Computed values

HSE06 predicts that an O vacancy with added N near the interface of amorphous Al2O3 on amorphous InGaZnO4 (0.7 Å into the amorphous InGaZnO4 from interface 2) (remark: one site in one model; a lower structure may be missing; the passivant doesn't stay bonded at the defect; includes a wider rearrangement of the stack; an unsure charge correction; its depth differs with its charge; not checked against measurements) has a ΔE_pass relative to N2 molecules, E_F at mid-gap of a-InGaZnO4 (negative = exothermic) of 0.97 eV and an energy of reaction for passivation from NH3 with 3/2 H2 given off, Fermi energy at midgap of amorphous InGaZnO4 (negative = exothermic) of 2.08 eV.
r²SCAN predicts that a regular Si-Si bond with added N near the interface of SiO2 on Si0.75Ge0.25(001) strained to Si (1.6 Å into the Si0.75Ge0.25 from interface 1) (remark: one site in one model; the defect moves or rebonds away from this site; not checked against measurements) has a defect passivation energy with a reservoir of N2 molecules and a mid-gap Fermi level in Si0.75Ge0.25 (negative for an exothermic reaction) of -1.53 eV and a passivation reaction energy (negative if exothermic) from NH3, releasing 3/2 H2, Fermi level at mid-gap of Si0.75Ge0.25 of -0.54 eV.
HSE06 predicts that a near-interface O vacancy with N incorporated in an amorphous Al2O3/bixbyite In2O3(001) stack (4.7 Å deep in bixbyite-phase In2O3, relative to interface 1) (remark: one site in one model; the defect moves or rebonds away from this site; includes a wider rearrangement of the stack; not checked against measurements) has a reaction energy ΔE for passivation with a reservoir of N2 molecules and the Fermi level in the middle of the bixbyite In2O3 band gap (exothermic if ΔE < 0) of 2.77 eV.
HISS predicts that an O vacancy with added N near the interface of amorphous Al2O3 on amorphous InGa3Zn2O8 (5.2 Å into the amorphous Al2O3 from interface 1) (remark: one site in one model; a lower structure may be missing; the defect moves or rebonds away from this site; includes a wider rearrangement of the stack; not checked against measurements) has a ΔE_pass relative to N2 molecules, E_F at mid-gap of a-InGa3Zn2O8 (negative = exothermic) of 1.61 eV and an energy of reaction for passivation from NH3 with 3/2 H2 given off, Fermi energy at midgap of amorphous InGa3Zn2O8 (negative = exothermic) of 2.83 eV.
r²SCAN predicts that near-interfacial V_O defect with one N atom added, a-SiO2 on a-InGaZnO4 (0.3 Å into the a-SiO2 from interface 1) (remark: one site in one model; a nearby site is lower; a lower state of another sort isn't counted; the passivant doesn't stay bonded at the defect; includes a wider rearrangement of the stack; an unsure charge correction; its depth differs with its charge; not checked against measurements) has a ΔE_pass relative to N2 molecules, E_F at mid-gap of a-InGaZnO4 (negative = exothermic) of 1.02 eV.
HISS predicts that near-interfacial V_O defect with one N atom added, a-HfO2 on a-InGa3Zn2O8 (0.2 Å into the a-HfO2 from interface 1) (remark: one site in one model; includes a wider rearrangement of the stack; a lower structure may be missing; not checked against measurements) has a ΔE_pass relative to N2 molecules, E_F at mid-gap of a-InGa3Zn2O8 (negative = exothermic) of -0.92 eV and an energy of reaction for passivation from NH3 with 3/2 H2 given off, Fermi energy at midgap of amorphous InGa3Zn2O8 (negative = exothermic) of 0.31 eV.